Computed values

Q: What does HSE06-D3(BJ)//r²SCAN+rVV10 with a ωB97M-V cluster correction give for the etch step (*Ge)SiF3 + *Ge-F → *Ge + *Ge + SiF4(g) (SiF4 leaving, with a neighbour's F; once the site has reacted with 2 F2; Ge in place of two of the site's Si neighbours) on (2×1) Si(100) with F on every dimer atom, one each (in-plane supercell area: 1.18 nm2) (remark: r2SCAN+rVV10 missed its lab check on barriers)?
A: The energy barrier is 0.65 eV and the E_TS − E_products(ads) is 0.94 eV.

Q: What does rev-vdW-DF2//r²SCAN+rVV10 give for the reaction O-H* + O-Hf(NEtMe)3* → (O)2Hf(NEtMe)2* + HNEtMe (later ligand exchange; following O-H* + Hf(NEtMe)4 → O-Hf(NEtMe)3* + HNEtMe; the grafted Hf is bonded to one O and one OH of the surface) on α-cristobalite SiO2(101) with 4.9 single silanols per nm² (1.63 nm² cell) (remark: r2SCAN+rVV10 missed its lab check on barriers)?
A: The ΔE‡ (from an intermediate) is 0.05 eV, the barrier for the back reaction of the adsorbed products is 0.30 eV and the overall kinetic barrier for reaction and desorption (largest cumulative climb between any state and a later one) is 0.21 eV.